DFT results

Crystal  System  Functional  Remark  Solute segregation energy to the energetically preferred site from a substitutional site in bulk MoSi2 (negative if bound) [eV]
Cu_Si substitutional defect at the (112) symmetric [1-10]-tilt grain boundary in C11b MoSi2  solute coverage of one atom per 0.82 nm²  r²SCAN  not checked against measurements  -0.68